DFT results

Crystal & Symmetry & Method & Cell volume per atom [Å^3/atom] \\
\hline
La$_3$NOS$_2$ & C2/m, no. 12 & MACE-MPA-0+D3(BJ) (machine-learned potential) & 22.4 \\
LuAlH$_6$ & R$\bar{3}$m, no. 166 & GGA-PBEsol & 7.8 \\